Task: estimate the r²SCAN result for Ca2Co (I4/mmm).
Answer: V/N 28.0 Å³ per atom